Calculated properties

crystal; space group; system; theory; remark; result
Ni(CH2CHCH2)2* dissociation to Ni(CH2CHCH2)(CH2CHCH)* and H* on the Ni/Si-terminated NiSi(111) surface with 2.6 preadsorbed Si atoms per nm²; -; 1.16 nm² cell; harmonic transition-state theory on r2SCAN+rVV10//rev-vdW-DF2; "the same calculation in rev-vdW-DF2 missed its lab check on clean surfaces' barriers; the barrier may be too low, as DFT didn't follow the whole path; may be too fast, as any rise to the separated fragments isn't counted"; "lg(k_fwd/s⁻¹) at 200 °C -0.6; lg(k_fwd/s⁻¹) at 300 °C 1.7; lg(k_fwd/s⁻¹) at 400 °C 3.4; reactive sticking coefficient at 300 °C (log10) 0.0"
interstitial C atom close to the interface between Al2O3 and 4H-SiC(0001); -; 0.5 Å into the amorphous Al2O3 from interface 2, the C face, (000-1), of 4H-SiC against Al2O3, bonded to 1 C + 3 Si at charge +2, bonded to 2 Al + 1 C + 1 Si at charge -4; hybrid DFT (HSE06); "one site in one model; includes a wider rearrangement of the stack; involves a charge that breaks a bond of the interface's own; not converged with the cell's size; this method missed its lab check"; "effective correlation energy U (negative for negative-U behavior), charge state -1 -1.13 eV; effective correlation energy U (negative for negative-U behavior), charge state -2 1.94 eV"
Si(OH)3(OCH2CH3) + H3PO4 → CH3CH2OH + Si(OH)3(OP(O)(OH)2) in aqueous solution; -; undissociated molecules at 1 mol/L in pure water, no explicit solvent; ωB97M-V/C-PCM//B3LYP-D4; checked against only a few measurements; ΔG_rxn at 25 °C -3.9 kJ/mol
4H-carborundum; -; Mg(Si)-N(C) complex, 4H polytype, charge 0, spin 1/2, on the hexagonal site of C and the quasi-cubic site of Si, about C1 symmetry, nucleus: C with 4 Si at 1.88 to 1.90 Å, 2.88 Å from the atom with the most spin, the lower in isotropic coupling's size of 2 such; hybrid DFT (HSE06); -; "¹³C isotropic hyperfine parameter a_iso 12.7 MHz; ¹³C anisotropic hyperfine parameter b (A∥ = a + 2b) 6.59 MHz; spin density integrated over the atom's Voronoi cell 0.059 electrons; local s-channel spin population (PAW-sphere projection) 0.003 electrons; p contribution to the site's PAW-sphere spin magnetisation 0.035 electrons"
atomic H adsorbed on Ru(10-15) precovered with 3.0 tmm per nm²; -; 1.35 nm² cell, tmm: trimethylenemethane; optB88-vdW//rev-vdW-DF2; "the same calculation in rev-vdW-DF2 missed its lab check on clean surfaces; the search may have missed a lower arrangement of the layer"; "formation energy with H2(g) as the reference state -0.46 eV; change in adsorption energy relative to the clean surface (positive = weaker binding) 0.15 eV"
α-quartz silicon(IV) oxide; -; S(O)-V(Si) complex, charge +1, spin 1/2, about C1 symmetry, nucleus: Si with 4 O at 1.58 to 1.82 Å, part of the defect, 5.61 Å from the atom with the most spin; hybrid DFT (HSE06); this charge is never the stable one; spin density integrated over the atom's Voronoi cell 0.000 electrons
alpha-Al2O3; R-3c; Si on Al's site, net spin 1 μB at charge 0 and 0 μB at charge -1, in a metastable form at charge -1; r2SCAN + one-dimensional multiphonon theory with HSE06 coupling; "one charge is never the lowest (negative U); such values missed their lab check badly, and real capture can be far faster"; σ_n (direct multiphonon, 300 K, q = 0) 1.9e-14 cm²
bare amorphous InGaZnO4; -; one impact of a neutral 35 eV Ar atom, incident along the normal, aimed at a point 0.1 Å from the middle of the widest gap between the top atoms, on a line that passes 1.13 Å from O 1.8 Å below the top and 1.83 Å from Zn 2.4 Å below the top, slab at 0 K; RPBE molecular dynamics; "not checked against measurements; one trajectory, not a mean; a learned potential made the glass"; "count of broken slab bonds among the remaining atoms after relaxation 11; number of new bonds in the slab between the atoms that remain, after relaxing 10"
wurtzite AlN; P63mc; C on N's site next to Zr on Al's site, charge +1, spin 1/2, about C3v symmetry, nucleus: Al with 3 N at 1.87 to 1.89 Å and 1 C at 1.97 Å, 1.97 Å from the atom with the most spin, mean of 3 alike; PBEsol on HSE06 geometries; the isotropic part lacks core polarization; "isotropic ²⁷Al HFCC -18.3 MHz; ²⁷Al dipolar hyperfine coupling b (A_∥ = a_iso + 2b) 1.51 MHz"
zinc-blende GaP; F-43m; vacancy of P, net spin 1 μB at charge 0 and 0 μB at charge -1; DD-r2SCAN; "one charge is never the lowest (negative U); one vibration describes it poorly; such values missed their lab check"; "Huang–Rhys factor in charge state 0, starting from the geometry of charge state -1 52; effective phonon energy at charge 0, 0/-1 configuration coordinate 10 meV; Huang–Rhys factor in charge state -1, starting from the geometry of charge state 0 51; effective phonon energy at charge -1, 0/-1 configuration coordinate 16 meV; photoluminescence linewidth at 0 K for recombination of a conduction-band electron with the defect in charge state 0 0.15 eV; full width at half maximum of the emission band at 0 K for hole capture at charge -1 0.14 eV"
amorphous HfO2 on amorphous SiO2; -; "Hf atom (bonded to 6 O at 2.03 to 2.22 Å; 4.9 Å from the defect's centre; 3.2 Å into the amorphous HfO2 from the interface) at interstitial O (charge 0; 0.7 Å into the amorphous SiO2 from the interface) in a stack"; hybrid DFT (HSE06); "one small model of the interface; includes a wider rearrangement of the stack; atoms move off their sites"; net charge on Hf from ground-state IAO population analysis 1.63 e
NbSi2; P6222; dissolved Cr, rich limits set by the pure elements or spontaneous vacancies, ignoring other compounds; RPBE on r2SCAN geometries; "the same calculation in r2SCAN missed its lab check; this route is in doubt"; "equilibrium activation energy for diffusion by the Nb vacancy mechanism, relative to its most stable site (Nb-rich limit) 8.25 eV; Q (V_Nb mechanism, equilibrium, Si-rich, from the most stable site) 6.46 eV"
cubic gallium monoarsenide; -; O(As)-S(As) complex, charge +1, spin 1/2, about Cs symmetry, nucleus: S with 4 Ga at 2.44 to 2.50 Å, part of the defect, 2.5 Å from the atom with the most spin; r2SCAN on HSE06 geometries; "this charge is never the stable one; the isotropic part lacks core polarization"; "³³S Fermi contact hyperfine coupling 27.1 MHz; anisotropic ³³S hyperfine parameter b (A∥ = a + 2b) 4.89 MHz"
hydroxylated (001)-oriented monoclinic ZrO2 surface with 7.5 × 10¹⁴ bridging OH/cm²; -; "band of the rock of CH3 bonded to Si (mixed with the antisymmetric Si-C stretch of CH3 bonded to Si; the 2nd highest in wavenumber of 3 such; 2 modes per cell) at the reacting site after the step O-H* + SiMe3(NMe2) → O-SiMe3* + HNMe2, 1.1 nm² cell"; rev-vdW-DF2; "such values missed their lab check in r2SCAN+rVV10; the product may have lower forms"; ω_harm (intensity-weighted mean) 744 cm⁻¹
hafnium zirconate; Pc; S(O), on the O site with 2 Hf + 2 Zr neighbours at a mean 2.19 Å, net spin 0 μB at charge +4 and 1 μB at charge +3, in a metastable form at charge +3; DD-r2SCAN; "it has rearranged away from the named sites; one charge is never the lowest (negative U); one vibration describes it poorly; an unsure charge correction; such values missed their lab check"; "Huang–Rhys factor in charge state +4, starting from the geometry of charge state +3 68; effective phonon energy at charge +4, +4/+3 configuration coordinate 40 meV; Huang–Rhys factor in charge state +3, starting from the geometry of charge state +4 63; effective phonon energy at charge +3, +4/+3 configuration coordinate 32 meV"
the gas-phase dissociation Ti(OMe)4(SMe2)⁺ → Ti(OMe)3(SMe2) + OCH3⁺ (rearranged); -; -; ωB97M-V//ωB97X-D3(BJ); not checked against measurements; D(0 K) 3.27 eV
TiN(111), with a full layer of NH in the places of the next N; -; "O atom (bonded to C and Al; accepting an H bond from N) of intact adsorbed AlMe2(OiPr), coverage 1.08 per nm²"; r2SCAN on r2SCAN+rVV10 geometries; "an idealized termination; the hole is probably overscreened in this small cell"; "Bader atomic charge q(O) in the core-hole final state, hole charge counted -0.78 e; adsorbate Bader electron gain in the core-hole state (overstates charge transfer) 0.23"
h-boron nitride; P63/mmc; H(i), net spin 1 μB at charge 0 and 0 μB at charge -1; hybrid DFT (HSE06); one charge is never the lowest (negative U); "E(0/1-) - E_VBM 2.48 eV; E_CBM - E(0/1-) 3.07 eV"
titanium monosilicide; Pnma; V_Ti–S complex, S next to 1 Si and 4 Ti, host Si displaced off the lattice sites; r2SCAN+rVV10 on rescaled r2SCAN geometries; not checked against measurements; "interstitial S–vacancy binding energy without zero-point correction (positive = attractive) 3.13 eV; S–vacancy binding energy (relative to interstitial S, positive for attraction, with r2SCAN ZPE correction) 3.14 eV"
polar orthorhombic (Pca21) ZrO2 with uncompensated vacancies on 1.56% of the O sites; -; (111) film at -2% biaxial strain, Zr32O63 cell, uniform polarization reversal with oxygen crossing the cation planes, through Pbcm; r2SCAN+rVV10; not checked against measurements; "energy barrier for polarization reversal 103.0 meV per formula unit; relative energy of the reversed state (initial state = 0, dopants not redistributed) 0.2 meV per formula unit; spontaneous polarization P_s (half the switched charge along c) 62.7 μC/cm2; spontaneous polarisation normal to the film surface, P_s,⊥ 37.4 μC/cm2"
GaN/SiO2 heterostructure formed on the polar surfaces of GaN; -; "O atom (bonded to 1 Si at 1.66 Å and 2 Ga at 1.93 to 2.02 Å; 2.9 Å from the defect's centre; 0.6 Å into the amorphous SiO2 from the interface at the Ga face (0001) of GaN) at an N vacancy with added F (charge +2; 1.4 Å into the GaN from the interface at the Ga face (0001) of GaN) in a stack"; HSE06 ΔSCF; "atoms' shifts narrowly missed their lab check; one small model of the interface"; O 1s core-level shift relative to the same atom in the defect-free structure 1.44 eV
CCH2CHC adsorbed on Rh(211) precovered with 5.6 O per nm²; -; 1.07 nm² cell; rev-vdW-DF2; "the layer rearranges into a higher form than its reference, and a lower one may exist; the search may have missed a lower arrangement of the layer"; "d(C_ads–Rh_surf), shortest 1.93 Å; longest C-C bond length in the adsorbate 1.51 Å; longest intra-adsorbate C-H bond length 1.11 Å"
gaseous TiMeF3; -; name: trifluoro(methyl)titanium; binary-encounter-Bethe (BEB) theory on G0W0 levels//ωB97X-D3(BJ); not checked against measurements; "total ionisation cross section σ_ion for 12 eV electrons 0.0545 Å²; total ionisation cross section σ_ion for 15 eV electrons 0.319 Å²; total ionisation cross section σ_ion for 20 eV electrons 2.06 Å²; total ionisation cross section σ_ion for 30 eV electrons 5.09 Å²; total ionisation cross section σ_ion for 50 eV electrons 8.08 Å²; total ionisation cross section σ_ion for 70 eV electrons 9.26 Å²"
gaseous RuI(CO)2; -; name: dicarbonyliodoruthenium; binary-encounter-Bethe (BEB) theory on G0W0 levels//ωB97X-D3(BJ); not checked against measurements; "total ionisation cross section σ_ion for 10 eV electrons 0.408 Å²; total ionisation cross section σ_ion for 12 eV electrons 1.87 Å²; total ionisation cross section σ_ion for 15 eV electrons 4.15 Å²; total ionisation cross section σ_ion for 20 eV electrons 7.56 Å²; total ionisation cross section σ_ion for 30 eV electrons 12.5 Å²; total ionisation cross section σ_ion for 50 eV electrons 16.3 Å²"
AlAs8Ga7; F-43m; Nb(Ga), an ordered alloy, on the 4a site with 4 As neighbours at a mean 2.46 Å; hybrid DFT (HSE06); -; "highest stable charge q 1 e; minimum stable charge state 0.00 e"
reaction Mo(CH3NCH2)(N(CH3)2)3* → Mo(N(CH3)2)3* + CH3NCH2* on Si-terminated Mo5Si3(110); -; -; optB88-vdW//rev-vdW-DF2; "the same calculation in rev-vdW-DF2 missed its lab check; further bonds break past the saddle"; barrier height from the adsorbed reactant to the transition state 1.17 eV
diamond-cubic germanium; -; Co(Ge), at the measured lattice, charge 0, spin 1/2, about C3v symmetry, nucleus: Ge with 1 Co at 2.35 Å and 3 Ge at 2.45 Å, 2.35 Å from the atom with the most spin; hybrid DFT (HSE06); "may be spin-contaminated; the isotropic part lacks core polarization"; "⁷³Ge A-tensor principal component with the smallest absolute value -32.9 MHz; ⁷³Ge hyperfine principal value A_2 (ordered by magnitude) -33.9 MHz; largest-magnitude principal value of the ⁷³Ge hyperfine tensor -33.9 MHz"
CpTa(CO)4 + PH3 gas-phase protolysis to Ta(PH2)(CO)4 + CpH; -; -; ωB97M-V//ωB97X-D3(BJ); -; "Eckart-barrier tunneling enhancement factor at the highest saddle point at 100 °C 1; Eckart-barrier tunneling enhancement factor at the highest saddle point at 200 °C 1; Eckart-barrier tunneling enhancement factor at the highest saddle point at 300 °C 1; Eckart-barrier tunneling enhancement factor at the highest saddle point at 400 °C 1"
missing nitrogen atom near the interface of Al0.25Ga0.75N coherently grown on GaN(0001); -; 1.0 Å into the Al0.25Ga0.75N from interface 1, the Ga face, (0001), of GaN against Al0.25Ga0.75N; hybrid DFT (HSE06); "one site in one model; this method missed its lab check"; "Fermi level position above the GaN VBM where the stable charge state changes between +3 and +1 0.47 eV; Fermi level position above the GaN VBM where the stable charge state changes between +1 and 0 3.14 eV; Fermi level position above the GaN VBM where the stable charge state changes between 0 and -1 3.20 eV"
Al(CH3)3 + PH3 → Al(CH3)2(PH2) + CH4 (gas-phase protonolysis); -; -; r2SCAN-D4//ωB97X-D3(BJ); the same calculation in ωB97M-V missed its lab check on activation energies; Δ‡H at 298 K (singlet PES, referenced to separated reactants) 55.6 kJ/mol
elementary step Ni(CH2CHCH2)2* → Ni(CH2CHCH2)(CH2CHCH)* + H* on NiSi2(111) (Si termination) with CH3 pre-adsorbed at 5.2 per nm²; -; 1.15 nm² cell; harmonic transition-state theory on RPBE//rev-vdW-DF2; "may be too fast, as any rise to the separated fragments isn't counted; the reactant is unbound in this method, so this means little"; "lg(k_fwd/s⁻¹) at 200 °C -1.4; lg(k_fwd/s⁻¹) at 300 °C 1.0; lg(k_fwd/s⁻¹) at 400 °C 2.8"
tantalum diboride; P6/mmm; Ga(i) diffusion; DFT (r2SCAN); -; "local magnetic moment on Ga in the most stable configuration 0 μ_B; ground-state relaxation volume 22.6 Å3; shortest Ga-B distance in the lowest-energy state 1.98 Å"